Formula  Case  Method  Length of the new Si-Cl bond in the product [Å]
silicon (100) surface, 2×1 dimer reconstruction, with one hydrogen atom on each dimer atom  reaction Si-H* + HfCpCl3 → Si-Cl* + HfH(C5H5)Cl2 (HfCpCl3 = trichloro(cyclopentadienyl)hafnium), 1.18 nm² cell  r²SCAN+rVV10  2.08